Calculated properties

LaNiCu11 (No. 2), neutral H_i, 26-atom cell, from the pure elements / HSE06 (remark: doubtful: it includes the strain energy of another functional's geometry) / formation enthalpy 0.1 eV
La3SO3 (R-3), neutral Cu interstitial, 28-atom cell, from the pure elements / PET-OMat-S+D3(BJ) (machine-learned potential) / formation enthalpy 0.4 eV
Zr2PdSb3 (No. 115), neutral Zr_Sb (5-fold site), 24-atom cell, from the pure elements / LAK (remark: doubtful: it includes the strain energy of another functional's geometry) / formation enthalpy 2.3 eV
Sr5Ge2Sb (Fmmm), neutral Sb vacancy, 32-atom cell, from the pure elements / r²SCAN / formation enthalpy 3.9 eV
Sn3Ge2Si2 (No. 1), neutral Ge_Sn (next to 3 Ge and 1 Sn), 28-atom cell, from the pure elements / r²SCAN / formation enthalpy 0.0 eV
RbBrCl2 (No. 166), neutral Br_Cl, 48-atom cell, from the pure elements / AM05 (remark: doubtful: it includes the strain energy of another functional's geometry) / formation enthalpy 0.2 eV
InGa5N5Sb (No. 156), neutral V_Ga (site 2 of 5), 36-atom cell, from the pure elements / PBEsol / formation enthalpy 1.2 eV
potassium tribromide (No. 166), neutral V_Br (2-fold site), 32-atom cell, Br-rich / PET-OMat-S (machine-learned potential) / formation enthalpy 1.1 eV
Hf4BN3 (Pm-3m), neutral N vacancy, 32-atom cell, from the pure elements / PBEsol / formation enthalpy 3.9 eV
Pb2TeO5 (No. 2), neutral Te_Pb (site 2 of 2), 32-atom cell, from the pure elements / r2SCAN-L (remark: doubtful: it includes the strain energy of another functional's geometry) / formation enthalpy 0.4 eV
ordered Ba0.5Sr0.5Mg2 (No. 216), neutral Sr_i, 24-atom cell, from the pure elements / r²SCAN / formation enthalpy 2.4 eV
Hf3NbAl8 (No. 160), neutral V_Al (site 2 of 4), 48-atom cell, from the pure elements / PBEsol / formation enthalpy 1.1 eV
Co7P4 (No. 187), neutral V_P (8-fold site), 33-atom cell, Co-rich / PET-OMat-S (machine-learned potential) / formation enthalpy 1.7 eV
YZr2Zn (No. 99), neutral V_Zr (next to 1 Y, 4 Zn and 8 Zr), 32-atom cell, from the pure elements / r2SCAN+SOC (remark: doubtful: it includes the strain energy of another functional's geometry) / formation enthalpy 2.0 eV
Mg6AuBi2 (No. 189), neutral Bi_Mg (10-fold site), 27-atom cell, from the pure elements / LDA (remark: doubtful: it includes the strain energy of another functional's geometry) / formation enthalpy 1.1 eV
Cs2PdI2Br4 (I4/mmm), neutral I-on-Pd antisite, 36-atom cell, from the pure elements / r²SCAN / formation enthalpy 2.1 eV